DFT results

monoclinic BaAlBO₄ (C2, no. 5) | r2SCAN meta-GGA | density 3.72 g/cm3 | energy above the lowest-energy combination of other phases 75 meV per atom | cohesive energy of the solid 6.35 eV/atom
orthorhombic NdTa₂N₄ (Pnma, no. 62) | r2SCAN meta-GGA | density 10.88 g/cm3 | energy above the lowest-energy combination of other phases 52 meV per atom | total DOS at the Fermi energy 0.33 per eV per atom